Simulation summary

Crystal; Symmetry; Case; Theory; Remark; Result
TlSe-type GaInTe2; I4/mcm, No. 140; indium-site tantalum, substituted fraction x = 1/8; vdW-DF2; doubtful: the moment doesn't fit the electron count, so bands are partly filled on this k-mesh; "net magnetic moment of the simulation cell (spin only) 0.509 Bohr magnetons; largest local magnetic moment (spin contribution) 0.450 Bohr magnetons"
cesium lithium iridium bromide (Cs2LiIrBr6); P-3m1, No. 164; bromine-site tellurium, substituted fraction x = 1/18; SCAN+rVV10; -; "net magnetic moment of the simulation cell (spin only) 1 Bohr magnetons; largest local magnetic moment (spin contribution) 0.372 Bohr magnetons"
Al4B3P3As4; R3m, No. 160; neutral vacant arsenic site (site 3 of 4), 56-atom supercell; r²SCAN+D4; -; "net magnetic moment of the simulation cell (spin only) 1 Bohr magnetons; largest local magnetic moment (spin contribution) 0.376 Bohr magnetons"
CaCsN3O6; R3, No. 146; neutral vacant calcium site, 44-atom supercell; PBEsol; -; "net magnetic moment of the simulation cell (spin only) 2 Bohr magnetons; largest local magnetic moment (spin contribution) 0.123 Bohr magnetons"
Hg3Te2Cl2; I213, No. 199; tellurium-site arsenic, substituted fraction x = 1/8; r²SCAN+D4; -; "net magnetic moment of the simulation cell (spin only) 1 Bohr magnetons; largest local magnetic moment (spin contribution) 0.333 Bohr magnetons"
InSbSe3; -; indium-site titanium in a sheet, substituted fraction x = 1/4; PBEsol; doubtful; "net magnetic moment of the simulation cell (spin only) 0.111 Bohr magnetons; largest local magnetic moment (spin contribution) 0.070 Bohr magnetons"
lithium silver manganese chloride (Li2AgMnCl6); P1, No. 1; neutral vacant chlorine site (site 3 of 6), 30-atom supercell; r²SCAN; -; "net magnetic moment of the simulation cell (spin only) 13 Bohr magnetons; largest local magnetic moment (spin contribution) 4.394 Bohr magnetons"
intermetallic FeCo7Ni2; P3m1, No. 156; cobalt-site zinc (site 3 of 7), with 14.3% zinc; MGGAC; doubtful; net magnetic moment of the simulation cell (spin only) 14.46 Bohr magnetons
HfCoAl2; P4/mmm; Ti substituting for Hf, 1 in 8; HSE06; doubtful; net magnetic moment of the simulation cell (spin only) 9.08 Bohr magnetons
indium gallium aluminum nitride (In4GaAlN6); P3, No. 143; neutral vacant indium site (site 1 of 2), 36-atom supercell; r²SCAN+D3(BJ); -; "net magnetic moment of the simulation cell (spin only) 3 Bohr magnetons; largest local magnetic moment (spin contribution) 0.657 Bohr magnetons"
lanthanum aluminum tantalum oxide (LaAlTa2O8); Cm, No. 8; oxygen-site fluorine (site 4 of 8), with 6.25% fluorine; HSE06; doubtful; "net magnetic moment of the simulation cell (spin only) 0.000 Bohr magnetons; largest local magnetic moment (spin contribution) 0.000 Bohr magnetons"
B5P2As2Sb; R3m, No. 160; neutral vacant arsenic site (site 1 of 2), 30-atom supercell; r²SCAN; -; "net magnetic moment of the simulation cell (spin only) 1.013 Bohr magnetons; largest local magnetic moment (spin contribution) 0.242 Bohr magnetons"